Crystal; Symmetry; System; Theory; Lowest optical phonon at the zone centre (negative if imaginary) [cm⁻¹]
BBr3; P6_3/m; pressurized to 4 GPa; vdW-DF-cx; 59.14